RPBE//rev-vdW-DF2 predicts that the loss of one F atom from adsorbed CF3C(O)O to the Ru(0001) surface, leaving CF2C(O)O* and F* has an activation energy (Ea) relative to the adsorbed reactant state of 1.35 eV.